Relaxed structures from a DFT study of an O vacancy near the interface of amorphous SiO2 on β-Ga2O3(-201)

They can include metastable forms and reference structures, such as a clean host or a free molecule. Learned potentials proposed many of the starting structures, and made any amorphous part.

A periodic cell (Ga60O155Si33, charge +2), relaxed in HSE06:
248
Lattice="10.5862 0 0 0.3246 10.5813 0 0 0 27.0751" pbc="T T T"
Ga 7.877 0.614 0.263
Ga 3.974 6.908 0.261
O 1.311 3.005 0.809
O 3.507 5.246 0.883
O 7.925 9.449 0.88
O 9.601 0.967 0.999
O 0.372 5.701 1.021
O 5.659 7.247 0.955
O 2.122 0.391 1.129
O 8.771 6.771 1.11
Ga 1.884 4.652 1.224
O 6.84 1.676 1.341
Ga 10.215 2.621 1.286
Ga 6.258 8.899 1.274
O 10.725 8.929 1.296
O 4.078 2.457 1.433
O 6.27 4.569 1.448
O 2.848 8.038 1.378
O 8.979 3.903 1.486
O 5.04 10.171 1.534
Ga 2.417 2.038 2.189
Ga 7.334 3.252 2.222
Ga 4.56 4.147 2.153
Ga 5.25 1.258 2.312
Ga 8.852 8.469 2.255
Ga 10.516 0.02 2.413
Ga 6.436 6.195 2.367
Ga 3.421 9.676 2.371
Ga 9.46 5.483 2.523
Ga 1.294 7.756 2.469
O 0.52 1.736 3.021
O 2.592 3.881 2.979
O 7.069 8.046 2.986
O 10.067 7.271 3.306
O 3.322 0.85 3.434
O 5.663 2.932 3.424
O 4.935 5.692 3.382
O 1.588 9.463 3.365
O 9.358 9.975 3.362
O 7.831 5.401 3.462
O 2.152 6.49 3.535
O 6.237 0.144 3.619
O 8.435 2.272 3.575
O 10.595 4.408 3.592
O 4.385 8.57 3.628
Ga 7.894 0.623 4.195
Ga 3.862 6.902 4.193
Ga 6.039 9.088 4.244
Ga 10.061 2.759 4.257
Ga 1.675 4.851 4.258
Ga 3.343 0.991 5.301
Ga 5.543 3.105 5.266
Ga 7.702 5.266 5.327
Ga 9.885 7.357 5.259
Ga 1.487 9.482 5.313
O 1.01 7.77 5.733
O 5.04 1.426 5.832
O 7.247 3.559 5.804
O 9.434 5.661 5.794
O 3.186 9.879 5.811
O 10.564 0.116 5.982
O 7.821 0.754 6.044
O 2.166 2.203 6.021
O 4.347 4.271 6.022
O 6.502 6.448 6.002
O 3.735 7.028 6.027
O 8.677 8.533 5.955
O 10.023 2.863 6.067
O 1.604 4.938 6.059
O 5.941 9.185 6.058
Ga 9.313 10.078 7.04
Ga 6.022 0.397 7.138
Ga 0.63 1.612 7.113
Ga 8.212 2.498 7.112
Ga 2.832 3.692 7.123
Ga 10.423 4.595 7.134
Ga 4.969 5.817 7.067
Ga 2.026 6.706 7.081
Ga 7.133 7.954 7.085
Ga 4.18 8.842 7.119
O 2.604 8.256 8.036
O 9.432 1.269 8.085
O 6.687 1.921 8.138
O 1.037 3.356 8.138
O 8.861 4.015 8.117
O 3.204 5.439 8.087
O 0.462 6.144 8.056
O 5.359 7.566 8.054
O 7.554 9.701 8.052
O 4.788 10.393 8.089
O 8.206 6.832 8.228
O 10.382 8.969 8.172
O 1.662 0.509 8.274
O 3.868 2.627 8.337
O 6.039 4.737 8.26
Ga 9.873 7.325 8.825
Ga 7.692 5.199 8.914
Ga 1.454 9.428 8.862
Ga 3.322 0.972 8.979
Ga 5.527 3.108 8.977
Ga 5.231 7.667 9.949
Ga 9.318 1.337 9.963
Ga 3.092 5.53 9.977
Ga 7.407 9.806 9.961
Ga 0.923 3.431 10.055
O 6.969 8.064 10.336
O 9.148 10.218 10.332
O 4.798 5.954 10.424
O 0.408 1.758 10.533
O 2.617 3.869 10.57
O 1.99 6.776 10.737
O 9.792 7.314 10.661
O 4.149 8.916 10.656
O 1.282 9.419 10.676
O 5.962 0.363 10.806
O 3.122 1.148 10.777
O 5.599 3.252 10.816
O 7.63 5.209 10.768
O 10.319 4.58 10.909
O 8.293 2.281 11.268
Ga 7.929 7.045 11.612
Ga 10.192 9.173 11.606
Ga 0.46 6.185 11.687
Ga 2.672 8.363 11.739
Ga 5.695 4.931 11.812
Ga 1.464 0.706 11.906
Ga 6.412 1.837 11.972
Ga 3.518 2.806 12.025
Ga 8.735 4.135 11.99
Ga 4.644 10.449 11.954
O 8.586 8.676 12.4
O 10.345 0.178 12.609
O 6.326 6.491 12.599
O 2.915 10.003 12.662
O 4.742 1.588 12.758
O 4.157 4.431 12.822
O 0.673 7.868 12.818
O 1.898 2.313 12.899
O 8.951 5.964 12.92
Ga 9.104 1.407 13.004
O 1.406 5.147 12.975
O 3.634 7.278 12.993
O 6.983 3.687 13.166
O 5.678 9.363 13.163
O 7.456 0.737 13.343
O 9.68 3.107 13.335
Ga 7.45 9.508 13.543
Ga 3.059 5.696 13.618
Ga 0.832 3.547 13.736
Ga 5.357 7.637 13.732
Si 8.421 6.573 14.417
O 7.388 7.841 14.497
Si 0.566 7.878 14.461
Si 7.012 3.859 14.833
O 1.666 6.821 15.017
O 9.781 7.228 15.027
O 0.888 9.364 14.961
O 7.83 5.242 15.147
O 0.777 4.178 15.441
O 4.858 7.241 15.426
O 7.674 2.539 15.528
O 5.528 3.999 15.484
O 9.319 0.432 15.601
O 3.168 5.165 15.67
Si 1.528 5.481 15.961
Si 0.537 10.448 16.106
O 1.229 1.127 16.276
Si 8.169 1.281 16.421
O 3.303 2.793 16.391
Si 4.226 4.108 16.417
Si 4.927 8.016 16.802
O 3.962 9.338 16.875
O 6.963 0.342 16.96
O 6.456 8.48 17.149
Si 2.207 1.991 17.268
O 0.957 5.943 17.362
O 0.543 9.591 17.462
O 9.019 1.752 17.697
O 4.557 4.57 17.939
Si 6.824 9.769 18.045
O 4.373 7.122 18.053
O 3.129 1.06 18.18
O 1.395 2.954 18.289
O 8.247 4.137 18.288
Si 3.878 10.109 18.307
Si 0.257 6.27 18.786
O 9.227 6.441 18.808
Si 8.606 2.702 18.915
Si 4.978 5.872 18.858
O 6.579 6.06 18.892
O 5.428 10.109 18.85
Si 1.05 9.213 18.954
O 8.038 9.461 19.085
Si 8.018 5.444 19.212
O 2.628 9.495 19.163
O 0.873 7.652 19.285
O 7.253 2.145 19.611
Si 0.773 3.436 19.711
O 0.655 5.044 19.74
O 9.889 2.776 19.891
O 10.583 10.03 19.889
Si 9.049 9.702 20.337
O 4.44 5.842 20.39
O 8.053 4.964 20.762
O 1.651 3.062 20.99
Si 7.057 1.513 21.094
O 8.135 0.334 21.206
O 5.554 0.943 21.262
O 9.177 8.46 21.387
O 3.4 10.265 21.748
Si 4.569 5.52 21.988
O 7.507 2.663 22.137
Si 7.448 4.279 22.103
Si 4.241 0.781 22.186
O 5.873 4.598 22.206
O 3.624 2.241 22.364
Si 2.462 3.335 22.351
O 3.188 4.777 22.416
O 0.963 8.728 22.611
Si 9.905 8.565 22.836
Si 2.243 9.743 22.825
O 4.827 6.775 22.999
O 1.241 0.545 23.279
O 8.347 4.836 23.328
O 1.469 3.117 23.644
O 9.354 9.91 23.576
O 4.761 0.361 23.658
O 9.402 7.266 23.7
O 3.167 9.143 24.015
Si 0.962 1.732 24.308
Si 8.448 6.091 24.325
Si 5.403 7.073 24.504
O 9.966 1.636 24.645
Si 4.527 9.801 24.621
O 6.929 6.519 24.67
Si 9.014 0.323 24.835
O 5.643 8.666 24.769
O 7.662 0.815 25.555
O 4.306 6.621 25.596
O 1.758 1.436 25.707
O 9.13 5.571 25.757
O 9.916 9.936 26.034
O 4.159 10.433 26.083
O 10.715 7.455 26.284
O 1.826 9.43 26.303
Si 2.338 0.209 26.564
Si 0.371 8.97 26.703
Si 9.82 6.324 26.987

A periodic cell (Ga60O155Si33, charge +1, net moment 1 μB), relaxed in HSE06:
248
Lattice="10.5862 0 0 0.3246 10.5813 0 0 0 27.0751" pbc="T T T"
Ga 1.873 4.638 0.09
Ga 7.923 0.635 0.289
Ga 3.978 6.835 0.353
O 0.32 5.672 0.865
O 7.949 9.46 0.869
O 9.644 1.006 1.021
O 1.379 3.1 0.991
O 3.358 5.243 1.024
O 5.679 7.239 0.958
O 8.738 6.797 1.105
O 2.096 0.42 1.161
O 6.866 1.682 1.343
Ga 6.283 8.894 1.271
O 10.735 8.928 1.284
O 4.1 2.457 1.425
Ga 10.279 2.657 1.367
O 2.87 8.053 1.384
O 8.975 3.888 1.482
O 6.211 4.564 1.465
O 5.058 10.168 1.499
Ga 7.322 3.271 2.223
Ga 4.47 4.158 2.231
Ga 8.884 8.468 2.242
Ga 5.266 1.264 2.287
Ga 2.463 2.149 2.284
Ga 10.571 0.021 2.404
Ga 6.472 6.179 2.36
Ga 3.437 9.698 2.364
Ga 9.543 5.455 2.459
Ga 1.346 7.704 2.46
O 7.097 8.054 2.982
O 0.551 1.725 3.072
O 10.116 7.25 3.276
O 3.353 0.808 3.427
O 5.729 2.912 3.426
O 2.925 3.638 3.419
O 7.892 5.401 3.436
O 4.99 5.718 3.42
O 1.604 9.436 3.364
O 9.391 9.975 3.351
O 6.261 0.148 3.605
O 8.467 2.287 3.586
O 10.667 4.392 3.572
O 2.193 6.488 3.587
O 4.406 8.586 3.629
Ga 7.922 0.633 4.167
Ga 1.78 4.791 4.195
Ga 3.894 6.918 4.201
Ga 6.063 9.096 4.228
Ga 10.092 2.773 4.266
Ga 5.554 3.107 5.244
Ga 9.924 7.332 5.223
Ga 3.36 0.995 5.277
Ga 7.727 5.257 5.29
Ga 1.511 9.475 5.293
O 5.051 1.431 5.836
O 7.259 3.566 5.812
O 9.453 5.653 5.792
O 1.023 7.777 5.754
O 3.2 9.884 5.823
O 8.717 8.51 5.949
O 0.006 0.103 5.992
O 7.842 0.744 6.032
O 1.627 4.933 6.043
O 6.541 6.437 6.008
O 3.771 7.04 6.042
O 5.971 9.183 6.049
O 2.19 2.172 6.064
O 10.043 2.859 6.078
O 4.398 4.269 6.065
Ga 9.34 10.064 7.012
Ga 6.044 0.391 7.113
Ga 0.654 1.6 7.114
Ga 8.235 2.498 7.094
Ga 2.852 3.693 7.099
Ga 10.46 4.59 7.108
Ga 5.004 5.814 7.065
Ga 2.047 6.689 7.057
Ga 7.166 7.946 7.064
Ga 4.198 8.834 7.106
O 2.628 8.24 8.046
O 7.579 9.696 8.041
O 9.45 1.263 8.078
O 6.713 1.912 8.137
O 1.054 3.352 8.143
O 8.893 4.008 8.122
O 3.223 5.438 8.088
O 0.487 6.135 8.062
O 5.389 7.566 8.054
O 4.816 10.384 8.091
O 8.221 6.838 8.244
O 10.39 8.975 8.192
O 1.671 0.504 8.302
O 6.059 4.745 8.287
O 3.88 2.634 8.351
Ga 9.897 7.319 8.812
Ga 7.724 5.191 8.903
Ga 1.476 9.414 8.854
Ga 3.344 0.969 8.964
Ga 5.548 3.103 8.961
Ga 9.331 1.338 9.939
Ga 5.247 7.67 9.934
Ga 7.415 9.812 9.934
Ga 0.934 3.432 10.04
Ga 3.103 5.53 9.96
O 4.801 5.965 10.436
O 6.977 8.078 10.352
O 9.146 10.232 10.355
O 0.407 1.768 10.549
O 2.621 3.878 10.584
O 2.009 6.773 10.747
O 9.807 7.314 10.658
O 4.167 8.914 10.662
O 1.296 9.415 10.677
O 5.973 0.361 10.804
O 3.134 1.147 10.772
O 5.611 3.251 10.812
O 7.645 5.21 10.768
O 10.336 4.58 10.916
O 8.304 2.284 11.26
Ga 7.946 7.044 11.6
Ga 10.204 9.172 11.597
Ga 0.475 6.186 11.68
Ga 2.687 8.364 11.734
Ga 5.707 4.933 11.798
Ga 1.476 0.702 11.895
Ga 4.655 10.448 11.942
Ga 6.416 1.839 11.962
Ga 3.528 2.802 12.009
Ga 8.749 4.141 11.984
O 8.612 8.662 12.415
O 10.361 0.172 12.614
O 6.342 6.485 12.605
O 2.927 10.003 12.661
O 4.751 1.587 12.755
O 4.174 4.424 12.823
O 0.682 7.862 12.822
O 1.912 2.308 12.902
O 8.956 5.96 12.923
Ga 9.112 1.411 12.95
O 1.411 5.152 12.987
O 3.64 7.282 13.004
O 6.985 3.683 13.171
O 5.685 9.366 13.166
O 7.47 0.739 13.335
O 9.685 3.105 13.332
Ga 7.461 9.511 13.525
Ga 3.072 5.689 13.598
Ga 0.838 3.542 13.726
Ga 5.37 7.637 13.726
Si 8.416 6.574 14.41
O 7.388 7.845 14.499
Si 0.562 7.873 14.46
Si 7.008 3.86 14.831
O 1.661 6.826 15.034
O 9.777 7.224 15.029
O 0.881 9.36 14.964
O 7.822 5.246 15.149
O 0.781 4.17 15.438
O 4.86 7.241 15.423
O 7.671 2.543 15.534
O 5.527 3.994 15.501
O 9.306 0.417 15.621
O 3.167 5.163 15.677
Si 1.525 5.477 15.958
Si 0.527 10.441 16.108
O 1.218 1.122 16.281
Si 8.158 1.28 16.42
O 3.298 2.793 16.413
Si 4.221 4.11 16.427
Si 4.918 8.018 16.794
O 3.953 9.342 16.87
O 6.939 0.35 16.956
O 6.446 8.482 17.149
Si 2.191 1.988 17.273
O 0.951 5.924 17.367
O 0.539 9.582 17.464
O 8.995 1.749 17.707
O 4.545 4.579 17.952
Si 6.809 9.775 18.038
O 4.359 7.132 18.05
O 3.106 1.052 18.19
O 1.37 2.943 18.295
O 8.217 4.139 18.282
Si 3.863 10.104 18.306
Si 0.247 6.257 18.788
O 9.217 6.429 18.809
O 5.413 10.108 18.848
Si 8.574 2.706 18.915
Si 4.957 5.886 18.866
O 6.56 6.073 18.902
Si 1.038 9.205 18.957
O 8.027 9.475 19.074
Si 7.996 5.444 19.211
O 2.619 9.479 19.162
O 0.855 7.643 19.288
O 7.213 2.157 19.605
Si 0.75 3.425 19.718
O 0.645 5.035 19.749
O 9.857 2.784 19.893
O 10.572 10.031 19.886
Si 9.032 9.719 20.33
O 4.41 5.877 20.396
O 8.025 4.954 20.756
O 1.628 3.031 20.992
Si 7.014 1.518 21.086
O 8.114 0.357 21.189
O 5.514 0.937 21.249
O 9.142 8.482 21.38
O 3.346 10.268 21.752
Si 4.523 5.539 21.997
O 7.445 2.67 22.132
Si 7.405 4.286 22.101
Si 4.21 0.759 22.19
O 5.836 4.628 22.196
O 3.602 2.223 22.394
Si 2.437 3.316 22.356
O 3.152 4.763 22.393
O 0.911 8.749 22.619
Si 9.851 8.581 22.841
Si 2.201 9.746 22.846
O 4.737 6.775 23.038
O 1.229 0.55 23.328
O 8.301 4.841 23.32
O 4.761 0.293 23.633
O 1.444 3.121 23.647
O 9.292 9.916 23.588
O 9.335 7.271 23.665
O 3.128 9.128 24.017
Si 0.904 1.752 24.327
Si 8.384 6.105 24.312
O 9.894 1.681 24.567
O 6.862 6.529 24.631
Si 5.321 7.05 24.555
Si 4.469 9.805 24.651
Si 8.971 0.358 24.832
O 5.539 8.639 24.874
O 7.633 0.832 25.576
O 9.05 5.603 25.734
O 4.272 6.532 25.659
O 1.633 1.486 25.766
O 9.948 10.038 26.033
O 4.087 10.546 26.047
O 10.591 7.533 26.211
O 1.815 9.45 26.311
Si 2.277 0.258 26.603
Si 0.348 9.004 26.698
Si 9.764 6.364 26.954

A periodic cell (Ga60O155Si33, charge +1, net moment 1 μB), relaxed in HSE06:
248
Lattice="10.5862 0 0 0.3246 10.5813 0 0 0 27.0751" pbc="T T T"
Ga 7.925 0.68 0.291
Ga 3.98 6.763 0.329
O 5.66 7.264 0.943
O 7.921 9.52 0.887
O 9.644 1.087 1.031
O 1.487 3.139 0.988
O 3.5 5.14 1.016
O 2.068 0.394 1.14
O 0.304 6.009 1.106
O 8.59 6.854 1.11
Ga 10.364 2.734 1.25
Ga 6.252 8.926 1.244
O 6.821 1.725 1.321
O 2.853 7.986 1.3
O 10.707 8.952 1.268
O 4.021 2.541 1.359
O 9.045 3.945 1.453
O 6.243 4.577 1.501
O 5.009 10.191 1.487
Ga 7.376 3.291 2.192
Ga 1.266 7.439 2.172
Ga 5.229 1.273 2.289
Ga 6.516 6.23 2.327
Ga 8.851 8.507 2.268
Ga 3.362 9.657 2.327
Ga 0.006 0.031 2.387
Ga 2.404 2.184 2.402
Ga 4.528 4.228 2.396
Ga 9.55 5.5 2.517
O 7.062 8.091 2.984
O 0.566 1.75 3.078
O 10.036 7.289 3.309
O 1.618 9.464 3.308
O 9.387 10.027 3.336
O 3.395 0.868 3.401
O 5.657 2.913 3.415
O 7.887 5.395 3.443
O 5.024 5.792 3.445
O 2.95 3.662 3.482
O 2.166 6.494 3.533
O 6.246 0.174 3.591
O 8.435 2.326 3.571
O 10.669 4.405 3.592
O 4.371 8.619 3.601
Ga 7.908 0.658 4.156
Ga 10.075 2.787 4.244
Ga 1.77 4.822 4.207
Ga 3.847 6.962 4.175
Ga 6.027 9.126 4.214
Ga 9.916 7.353 5.223
Ga 1.506 9.476 5.21
Ga 3.36 1.003 5.272
Ga 5.543 3.106 5.256
Ga 7.721 5.269 5.296
O 1.02 7.792 5.746
O 5.051 1.431 5.835
O 7.248 3.57 5.8
O 9.446 5.669 5.8
O 3.187 9.896 5.796
O 0.01 0.098 5.972
O 7.839 0.758 6.02
O 1.621 4.952 6.049
O 6.538 6.445 6.018
O 3.755 7.055 6.022
O 8.707 8.526 5.956
O 5.955 9.194 6.037
O 2.189 2.183 6.053
O 10.033 2.861 6.062
O 4.392 4.279 6.064
Ga 9.346 10.072 6.995
Ga 6.039 0.397 7.117
Ga 0.65 1.598 7.088
Ga 8.232 2.503 7.085
Ga 2.843 3.707 7.098
Ga 10.452 4.602 7.105
Ga 4.995 5.83 7.056
Ga 2.035 6.711 7.052
Ga 7.159 7.959 7.06
Ga 4.183 8.849 7.09
O 5.377 7.581 8.044
O 2.626 8.252 8.045
O 7.567 9.707 8.039
O 9.446 1.267 8.066
O 6.707 1.923 8.131
O 1.048 3.36 8.133
O 8.884 4.014 8.113
O 3.219 5.455 8.082
O 0.482 6.146 8.065
O 4.802 10.395 8.082
O 8.213 6.85 8.247
O 10.382 8.987 8.193
O 1.663 0.518 8.295
O 3.875 2.645 8.346
O 6.052 4.756 8.283
Ga 9.891 7.33 8.81
Ga 1.47 9.426 8.845
Ga 7.718 5.2 8.898
Ga 3.335 0.981 8.958
Ga 5.543 3.113 8.958
Ga 9.331 1.342 9.928
Ga 5.243 7.68 9.924
Ga 7.414 9.818 9.934
Ga 0.932 3.438 10.03
Ga 3.101 5.539 9.952
O 4.798 5.976 10.433
O 6.974 8.084 10.352
O 9.145 10.239 10.354
O 0.404 1.774 10.544
O 2.618 3.886 10.576
O 9.808 7.321 10.658
O 4.169 8.919 10.665
O 1.297 9.423 10.673
O 5.975 0.366 10.809
O 3.133 1.155 10.767
O 5.606 3.258 10.811
O 7.642 5.214 10.765
O 2.012 6.779 10.752
O 10.335 4.586 10.91
O 8.305 2.288 11.255
Ga 7.944 7.049 11.599
Ga 10.205 9.176 11.594
Ga 0.474 6.19 11.678
Ga 2.689 8.369 11.735
Ga 5.702 4.942 11.791
Ga 1.476 0.705 11.888
Ga 4.658 10.451 11.943
Ga 6.417 1.847 11.967
Ga 3.528 2.806 12.001
Ga 8.75 4.144 11.979
O 8.613 8.666 12.413
O 10.364 0.174 12.614
O 6.342 6.486 12.607
O 2.928 10.008 12.659
O 4.75 1.591 12.754
O 4.173 4.429 12.821
O 0.686 7.863 12.827
Ga 9.114 1.415 12.938
O 1.913 2.311 12.894
O 8.956 5.962 12.92
O 1.409 5.154 12.985
O 3.642 7.29 13.015
O 6.992 3.672 13.176
O 5.687 9.369 13.174
O 7.476 0.743 13.337
O 9.688 3.108 13.327
Ga 7.464 9.514 13.525
Ga 3.069 5.693 13.594
Ga 0.841 3.542 13.723
Ga 5.375 7.637 13.736
Si 8.421 6.571 14.409
O 7.395 7.844 14.499
Si 0.57 7.865 14.466
Si 7.021 3.851 14.836
O 1.668 6.813 15.04
O 9.783 7.216 15.031
O 0.89 9.348 14.98
O 7.833 5.24 15.149
O 0.798 4.16 15.439
O 4.879 7.234 15.437
O 5.54 3.988 15.505
O 9.32 0.409 15.646
O 7.686 2.539 15.553
O 3.18 5.161 15.7
Si 1.538 5.465 15.968
Si 0.541 10.43 16.125
O 1.239 1.106 16.294
Si 8.176 1.278 16.443
O 3.319 2.785 16.42
Si 4.239 4.104 16.437
Si 4.945 8.002 16.813
O 3.971 9.319 16.894
O 6.96 0.349 16.988
O 6.471 8.476 17.164
Si 2.218 1.974 17.279
O 0.954 5.906 17.377
O 0.556 9.574 17.485
O 9.02 1.747 17.727
O 4.58 4.563 17.964
O 4.402 7.112 18.075
Si 6.829 9.766 18.059
O 3.137 1.042 18.194
O 1.4 2.928 18.305
O 8.267 4.133 18.335
Si 3.884 10.091 18.324
Si 0.278 6.241 18.809
Si 4.995 5.862 18.889
O 6.598 6.048 18.949
O 9.249 6.424 18.864
O 5.433 10.093 18.87
Si 8.617 2.691 18.95
Si 1.058 9.191 18.974
O 8.043 9.457 19.099
O 2.636 9.48 19.183
Si 8.037 5.431 19.269
O 0.9 7.625 19.299
O 7.255 2.146 19.641
Si 0.795 3.406 19.734
O 0.685 5.016 19.766
O 9.906 2.756 19.923
O 10.585 9.998 19.914
O 4.445 5.841 20.42
Si 9.045 9.691 20.358
O 8.075 4.944 20.817
O 1.694 3.013 20.997
Si 7.043 1.503 21.117
O 8.13 0.33 21.221
O 5.534 0.938 21.273
O 9.146 8.455 21.412
O 3.357 10.254 21.767
Si 4.571 5.511 22.02
Si 4.234 0.727 22.214
O 7.488 2.644 22.172
Si 7.453 4.262 22.156
O 5.879 4.596 22.232
Si 2.475 3.294 22.377
O 3.201 4.735 22.427
O 3.624 2.186 22.466
O 0.911 8.733 22.636
Si 9.854 8.551 22.873
Si 2.21 9.719 22.855
O 4.801 6.753 23.051
O 1.249 0.523 23.354
O 8.334 4.798 23.397
O 4.801 0.211 23.636
O 1.452 3.108 23.649
O 9.285 9.882 23.627
O 9.363 7.23 23.694
O 3.14 9.074 24.009
Si 0.894 1.742 24.316
Si 8.434 6.069 24.387
O 9.88 1.687 24.52
Si 5.359 6.997 24.584
O 6.909 6.509 24.686
Si 4.469 9.753 24.66
Si 8.944 0.381 24.825
O 5.518 8.585 24.954
O 7.613 0.878 25.569
O 4.303 6.412 25.646
O 1.597 1.482 25.779
O 9.1 5.584 25.825
O 4.051 10.539 26.024
O 9.923 10.122 26.067
O 10.484 7.585 26.204
O 1.768 9.433 26.26
Si 2.238 0.22 26.589
Si 0.294 9.038 26.691
Ga 3.052 3.642 27.06
Si 9.722 6.441 27.052
